formula, space group, system, method, calculated minimum vertical band gap [eV], observed
monoclinic Sc2InAlN4, Cm, at 5 GPa, RPBE, 1.629, -
orthorhombic Ca3ZnO4, Imm2, -, HSE06@PBE, 3.749, -
monoclinic Ga2AlAs3, Cm, -, PBE, 0.497, -
cubic AlAs, -, -0.75% uniaxial strain along [111], GW (G0W0 from PBE), 2.935, "unstrained AlAs (zincblende, F-43m): smallest direct gap 3.0 eV"